r2SCAN on rescaled RPBE geometries gives Pᵢ diffusion in cobalt (P6₃/mmc) (FM spin configuration) (remark: not checked against measurements; this functional tends to overestimate metals' moments) an activation energy for migration in the (001) plane neglecting zero-point energy of 0.24 eV and a ΔEm for in-plane diffusion in (001), incl. RPBE ZPE of 0.22 eV.

r2SCAN+rVV10 on rescaled r2SCAN geometries gives Cᵢ diffusion in niobium disilicide (P6₂22) (remark: not checked against measurements; by separate channels that join only at a higher energy) an activation energy for migration in the (001) plane neglecting zero-point energy of 1.11 eV and an energy barrier to diffusion parallel to the (001) plane with zero-point vibrational energy from r2SCAN of 1.10 eV.